Computed values

When O5 Ti1 W1 [Pmc21] is calculated with DFT (PBEsol), the energy of formation is -2.40 eV/atom.

We ran DFT (r2SCAN) on Au3 Ti4 [I4/mmm] and found that its density is 10.99 g/cm³, its mean distance to the nearest neighbour is 2.755 Å, its lattice constant a is 3.266 Å, its lattice constant c is 22.15 Å and its mean distance from the Au site to its 12 nearest neighbours is 2.943 Å.

When Ag1 Au2 Cu2 Sn2 [C2/m] is calculated with PET-OMAD-S (machine-learned potential), the bulk modulus is 101 GPa.

We ran TASK on Ba2Ca2Zn2AsPBi2 [Cm] and found that its computed smallest direct gap is 1.173 eV.

We ran vdW-DF-C09 on Co3 Ni1 Si6 W2 [R3m] and found that its density of states within about 0.4 eV of the Fermi level is 0.479 states/eV per atom.

We ran MACE-MPA-0 (machine-learned potential) on WPd8 [I4/mmm] (+1.2% shear strain between [100] and [001]) and found that its energy relative to the unstrained cell is 0.652 meV/atom and its shear stress is 1.134 GPa.

We ran HSEsol on O1 S2 Sc2 [P4/nmm] (under biaxial strain of +2.4% in the (001) plane) and found that its computed smallest direct gap is 0.880 eV.

We ran r²SCAN+rVV10 on Ge4 S1 Se3 [Pm] (-1% uniaxial strain parallel to [010]) and found that its hole mass (harmonic mean over directions) is 1.075 m_e, its energy relative to the unstrained cell is 0.448 meV/atom and its uniaxial stress, positive in tension is -0.613 GPa.

When a free-standing 2D crystal of Nb1 Re1 Se4 is calculated with DFT (r2SCAN), the electron affinity is 4.32 eV.

We ran MACE-MPA-0 (machine-learned potential) on Ca2TaPbO6 [R3] and found that its volume is 14.6 Å³/atom.

We ran DFT (r2SCAN) on Mg2 Mo1 N4 W1 [P-6m2] and found that its volume is 9.7 Å³/atom.

We ran DFT (PBEsol) on Al1 Pt6 Zr1 [P4/mmm] and found that its volume is 15.3 Å³/atom.

When Mn2 Nb1 Te6 [C2/m] ((010) in-plane biaxial strain of +1.6%, no out-of-plane cell relaxation) is calculated with HSEsol, the largest spin moment on one atom is 4.005 μB.

When C6HF5O [Cc] (-1% uniaxial strain parallel to [100]) is calculated with BEEF-vdW, the computed smallest direct gap is 3.000 eV.

When Hf1 N5 Zr4 [I4/mmm] (under biaxial strain of -1.2% in the (001) plane) is calculated with DFT (PBEsol), the density of states within about 0.2 eV of the Fermi level is 0.311 states/eV per atom, the energy relative to the unstrained cell is 7.197 meV/atom and the mean in-plane stress, positive in tension is -8.562 GPa.

We ran vdW-DF-cx on Pb4 S3 Se3 Zn2 [C2/m] (remark: doubtful: the gap is so narrow that the bands may be inverted) and found that its mean electron mass is 0.25 m_e.

When Mg2Sb2O7 [C2/m] is calculated with DFT (r2SCAN), the volume is 13.6 Å³/atom.

We ran DFT (PBEsol) on Mg2 Se3 Te1 Zn2 [P3m1] (at the lattice parameters of Cd2Zn2Se3Te) and found that its bulk modulus is 44 GPa.

When Nb2 Pt1 S6 [C2/m] (under biaxial strain of -2.4% in the (001) plane) is calculated with rev-vdW-DF2, the volume is 18.4 Å³/atom.

When S1 Sn5 Te4 [R-3m] is calculated with DFT (r2SCAN), the energy of formation is -0.28 eV/atom.

When Fe1 Ni1 Se2 [Pnnm] is calculated with MACE-MPA-0 (machine-learned potential), the volume is 15.6 Å³/atom.

We ran DFT (r2SCAN) on As1 Cl3 Hg3 [Pm] and found that its volume is 29.9 Å³/atom.

When Sr2CuCrO3S [Pmmn] (spins parallel) is calculated with M08-HX, the largest spin moment on one atom is 2.865 μB.

We ran DFT (PBEsol) on F6 Hg1 Pb1 [P-3] and found that its density of states within about 0.4 eV of the Fermi level is 0.146 states/eV per atom.

We ran PET-MAD-S 1.6 (machine-learned potential) on Ba1 Cd2 Cs2 S4 [C2/m] and found that its volume is 32.5 Å³/atom.

When Co3 Ir1 [Imm2] (under biaxial strain of +1.6% in the (001) plane) is calculated with DFT (PBEsol), the lattice constant a is 2.614 Å, the lattice constant b is 8.269 Å, the lattice constant c is 4.338 Å, the density is 13.07 g/cm³, the mean distance to the nearest neighbour is 2.523 Å and the shortest distance from Co to its first shell of neighbours is 2.521 Å.

When Ta5Re3 [P4/mmm] is calculated with OFR2, the density of states within about 0.2 eV of the Fermi level is 0.314 states/eV per atom.

We ran vdW-DF3-opt2 on Mo1 Pt2 Se8 Sn1 [P2/m] (remark: doubtful: it includes the strain energy of another functional's geometry) and found that its energy of formation is -0.30 eV/atom.

We ran AK13 on Nb12 O33 W1 [C2] (under biaxial strain of +1% in the (100) plane) and found that its computed smallest direct gap is 2.650 eV.

When C8H10P2 [P21/c] is calculated with M06-SX, the computed band gap is 4.86 eV.

When Cu3 Pb1 [I4/mmm] is calculated with DFT (r2SCAN), the density of states within about 0.2 eV of the Fermi level is 0.272 states/eV per atom, the mean Fermi velocity is 9.272 10⁵ m/s and the energy relative to the Pmmn structure is 87.96 meV/atom.

We ran DFT (r2SCAN) on Ta12IrRh3 [Fm-3] and found that its volume is 17.0 Å³/atom.